Calculated properties

defect chalcopyrite ZnGa2Te4 (space group I-4), temperature: 700, grain: 20 by DFT-HSE06 → κph at 700 K along the most thermally conductive direction, from the BTE at the HSE06 level 2.36 W/(m K), isotopically pure mean κL at 700 K (HSE06, BTE) 2.10 W/(m K), HSE06-BTE ratio of four-phonon to total scattering for heat-conducting modes at T = 700 K 17.4 %, mean free path above which phonons carry half of the heat at 700 K (Boltzmann transport, HSE06) 37.7 nm, κph(700 K) along a from HSE06 Boltzmann transport calculations 1.95 W/(m K), HSE06 phonon thermal conductivity in the b direction at 700 K from Boltzmann transport theory 1.95 W/(m K)